We ran r²SCAN+U on iron(III) arsenate in #74 and found that its electrons per atom (filled shells, O 2p) is 5.0 and its band centre from the valence band top (filled shells, O 2p) is -2.64 eV. When LiScBr4 in P2/m is calculated with r²SCAN+rVV10, the energy above hull is 12 meV/atom, the cohesive energy is 3.83 eV/atom and the density is 3.88 g/cm³. We ran r2SCAN meta-GGA on Dy₅(BO₃)₂F₉ in #15 and found that its volume is 11.4 Å³/atom. When RaCdP₂O₇ in #2 is calculated with r2SCAN meta-GGA, the energy of formation is -2.56 eV/atom.